With r2SCAN+D4, we obtain for Ba on the Rb site (site 2 of 2) in CsRb4Br5 (Immm, orthorhombic) (1 out of 12) (remark: doubtful: it includes the strain energy of another functional's geometry) a ΔE_sub of 0.79 eV.
Calculations on ZnInPSe (R3m, rhombohedral) with DFT (PBEsol) yield a c44 of 25.05 GPa, a Poisson's ratio (Voigt–Reuss–Hill average) of 0.303, a longitudinal wave velocity of the polycrystalline aggregate of 4.551 km s⁻¹, a vt (polycrystal) of 2.421 km s⁻¹ and a Debye characteristic temperature from elastic data of 279.0 K.
Calculations on a neutral Bi vacancy (5-fold site) in BiAt (C2/m, monoclinic) (cell size N_atoms = 24) with MS-B86bl yield a calculated largest eigenvalue gap in the neighborhood of the Fermi level of 0.332 eV and a calculated HOMO-LUMO energy gap ΔEHL of 0.000 eV.
With DFT (PBEsol), we obtain for a neutral Hg vacancy in Sn2HgS3 (I4/mmm, tetragonal) (30-site supercell, all Δμ = 0 relative to the elemental phases) a formation energy of -0.04 eV.